Computed values

Ni2MnGa (space group I4/mmm), (100) surface, 7.5 Å film by PBEsol → surface energy γ 2.10 J m⁻²
SnSb2Te4 (space group R-3m), Y dopant on a Sb site (Y_Sb), 1 in 8 by HSE06 (remark: doubtful: it includes the strain energy of another functional's geometry) → energy of substitution -3.80 eV
Pt7Cu2 (space group P-31m) by SOGGA11 → formation enthalpy -0.11 eV per atom
TiMnO4 (space group P2/c) by HSE06 (remark: not the ground state) → calculated max. energy gap near EF 2.514 eV, calculated gap between the highest occupied and lowest unoccupied levels 2.514 eV, largest single-site spin moment (m_max) 2.734 μB
MoSeTe (space group Pnnm) by HSEsol → calculated bandgap energy 1.22 eV
RhTe6I3 (space group R-3c), Ni dopant on a Rh site (Ni_Rh), 1 in 4 by rev-vdW-DF2 → net magnetic moment of the simulation cell (spin only) 0.998 μB, largest single-site spin moment (m_max) 0.424 μB
Ag2CdSiS3Se (space group Cm), (010) surface, 7.8 Å film by MS0 → electron affinity 4.22 eV
HfZr6C2N5 (space group Imm2), O dopant on a C site (O_C) (next to 2 Hf and 4 Zr), 1 in 4 by PBEsol → DOS near EF (about ±0.4 eV) 0.288 states/eV per atom